First-principles data

Formula & Space group & Case & Functional & Remark & Result \\
\hline
unimolecular decomposition SeO2Br⁻ → O + SeOBr⁻ in vacuum & - & - & ωB97M-V//ωB97X-D3(BJ) & not checked against measurements; a ground state's spin is unsure & E_diss at 0 K 4.58 eV \\
La in place of Al at the 180° domain wall on (11-20) in wurtzite AlN & - & the armchair inversion boundary, charge 0, one defect per 107 Å² of wall, wall moving held flat & r²SCAN on r²SCAN+rVV10 geometries & not checked against measurements & energy barrier for the domain wall to step through the defect in the easier direction 1.868 eV; domain-wall step barrier through the defect, harder direction 1.868 eV; Ea for domain-wall motion past the defect (overall, easy direction) 2.267 eV; overall energy barrier for the domain wall to pass the defect, harder direction 2.267 eV; Eb of the pristine domain wall (same wall area) 2.048 eV \\
reaction Mo((CH3)3CN)2(N(CH3)2)2* → Mo((CH3)3CN)2(CH3NCH2)(N(CH3)2)* + H* on Mo(110) precovered with 4.6 NH per nm² & - & cell cross-section 1.75 nm^2 & harmonic transition-state theory on RPBE//rev-vdW-DF2 & may be too fast, as any rise to the separated fragments isn't counted; the reactant is unbound in this method, so this means little & decadic logarithm of the forward rate coefficient in s⁻¹ at 200 °C 9.6; decadic logarithm of the forward rate coefficient in s⁻¹ at 300 °C 10.2; decadic logarithm of the forward rate coefficient in s⁻¹ at 400 °C 10.7 \\
anatase TiO2 supercell of 24 formula units with 2 Ti replaced by La and 1 O vacancy & - & lowest arrangement found, stress-free, space group Pmm2, the ideal anatase cell's axes a ≤ b, single domain at 0 K and fixed strain & DFT-LDA & the same calculation in r2SCAN+rVV10 missed its lab check; the anatase cell is partly reconstructed; the cell is polar, so this may be a frozen ferroelectric's response & directionally averaged static relative permittivity εr 43.9; static κ along the a axis 54.0; static permittivity in the b direction 51.9; static k value in the c direction 25.8 \\
an interstitial H2 molecule in amorphous In-Ga-Zn oxide (In:Ga:Zn = 2:1:3) & - & mean over sites beside voids, Fermi level at the conduction band minimum, against H2 gas & HISS & a learned potential made the glass; not checked against measurements & defect formation energy (DFE) for q = 0, H2 in molecular form 0.26 eV \\
gaseous GeF2I2 & - & name: difluorodiiodogermane & ωB97X-D3(BJ) & - & germanium–fluorine distance (centre to ligand) 1.719 Å; germanium–iodine distance (centre to ligand) 2.441 Å; angle subtended at Ge by two F atoms 104 degrees; ∠F–Ge–I 109 degrees; angle subtended at Ge by two I atoms 115 degrees \\
the reaction CH3CH2C* → CH3CHC* + H* on Sc/Si-terminated ScSi(010) (axes c < a < b) & - & - & r²SCAN+rVV10//rev-vdW-DF2 & the same calculation in rev-vdW-DF2 missed its lab check; the program warned about an electronic state & reaction barrier measured from the adsorbed reactant 0.70 eV \\
polar orthorhombic hafnium oxide & Pca21, No. 29 & B_O center, Wyckoff 4a site, coordinated by 3 Hf and 1 O, mean neighbour distance 2.21 Å & DD-RSH-CAM & - & shortest B–O bond length, q = +5 1.44 Å; Δr(B) from the lattice site, q = +5 1.66 Å; shortest B–O bond length, q = +3 1.49 Å; Δr(B) from the lattice site, q = +3 1.27 Å; shortest B–O bond length, q = +2 1.47 Å; Δr(B) from the lattice site, q = +2 1.34 Å \\
Pt segregated at the Σ3 (111)[1-10] symmetric tilt grain boundary in fcc Cu & - & Γ = 1/0.66 atoms/nm² & RPBE & only its sign in r2SCAN was checked against measurements & Rice-Wang ΔW_sep per solute, most favorable free-surface site on either side of the fracture (< 0 embrittling) -0.11 eV \\
a-InGaZnO4 (low density, 4.75 g/cc) & - & In atom (bonded to 5 O; 3.81 Å from the defect) at an O vacancy holding two H (charge 0; as two H on metals; the missing O was bonded to 2 In and 1 Zn; nearest metals In at 2.1 Å, In at 2.5 Å, Zn at 2.5 Å, Zn at 2.6 Å and Zn at 3.7 Å) & r²SCAN & such values missed their lab check, which had only other elements; a learned potential made the glass & ¹¹⁵In quadrupolar coupling constant C_Q 227 MHz; electric field gradient asymmetry parameter 0.75 \\
amorphous Si3N4 with 4.3 NH2 and 4.3 NH per nm² & - & reaction [C2H3O2]* + MoO2Cl2 → Cl* + [C2H3O2]MoO2Cl at a full inhibitor layer of acetic acid (bound by AcOH + NH2* → C2H3O2* + NH3; 4.3 per nm²), 1.16 nm² cell, gas at 10 Pa & transition-state theory on r²SCAN+rVV10 & not checked against measurements; from a constrained structure, not a true saddle; its edge-sharing tetrahedra may be unusually reactive; one patch of a glass that a learned potential made; the slab has a lower form; with estimated vibrations & log10(net TOF / s⁻¹) at 250 °C, without competing reactions -8.8; log10(net TOF / s⁻¹) at 400 °C, without competing reactions -6.9; log10(net TOF / s⁻¹) at 550 °C, without competing reactions -5.6 \\
P21/c ZrO2 & - & film constrained in plane to the (001) net of the polar phase, biaxially strained by +1%, in its own energetically favored orientation & r²SCAN+rVV10 & - & mean Born charge of zirconium 5.30 e; mean Born charge of oxygen -2.65 e \\
In-Ga-Zn oxide (amorphous, 4:2:3 metal atomic ratio) & - & O atom (bonded to 1 In, 2 Ga and 1 Zn; 3.28 Å from the defect) at interstitial H (charge -1; as a hydroxyl; nearest metals Zn at 2.4 Å, Ga at 2.5 Å, Zn at 3.0 Å, In at 3.2 Å and Ga at 3.3 Å) & HSE06 on r²SCAN geometries & such values missed their lab check; a learned potential made the glass; it may ionize in a larger cell; metals trap two of the electrons, and in HSE06 such forms are almost never as stable as charge +1; includes a lasting rearrangement of the glass & ¹⁷O C_Q -2.49 MHz \\
oxygen vacancy in amorphous In–Ga–Zn–O (In:Ga:Zn = 1:2:1) & - & structure 2, 171 atoms per cell & r²SCAN + transition-state theory & a learned potential made the glass; not checked against measurements; corrected for the glass's own relaxation & diffusion activation energy of the defect (charge state +2, 100–400 °C) 1.20 eV; log₁₀(D₀ / cm² s⁻¹) for charge state +2, 100–400 °C -2.5 \\
bimolecular surface reaction of Al(CH3)2 and RhF6 adsorbates to Al(CH3)2F and RhF5 adsorbates on the (111) face of rhodium & - & - & harmonic transition-state theory on rev-vdW-DF2 & this method missed its lab check on barriers; the saddle is only one stage's, and another may be higher; DFT didn't follow the whole path & log10 of the reverse rate constant in s⁻¹ at 300 °C, per site at unit coverages -9.0 \\
amorphous In-Ga-Zn oxide (In:Ga:Zn = 4:1:1) & - & In atom (bonded to 6 O at 2.09 to 2.48 Å), defect-free, quenched sample 3 & HSE06 on r²SCAN geometries & such values missed their lab check, which had only other elements; a learned potential made the glass & ¹¹⁵In quadrupolar coupling constant C_Q 292 MHz \\